Calculated properties

crystal, system, functional, remark, "log10 of the rate constant of crossing the barrier in s⁻¹ (from the adsorbed state, 300 °C)", "log10 of the rate constant of crossing the barrier in s⁻¹ (from the adsorbed state, 400 °C)"
α-cristobalite SiO2(101) surface with 4.9 single silanol groups/nm², "reaction O-SiH2(OH)* + H2O → O-SiH(OH)2* + H2 (co-reactant's ligand exchange; following O-H* + SiH2(NEt2)2 → O-SiH2(NEt2)* + HNEt2 and then O-SiH2(NEt2)* + H2O → O-SiH2(OH)* + HNEt2; the grafted Si is bonded to one O of the surface), computational cell spanning 1.63 nm^2", transition-state theory on rev-vdW-DF2//r2SCAN+rVV10, r2SCAN+rVV10 missed its lab check on barriers; a higher saddle may lie on the way, -0.2, 1.5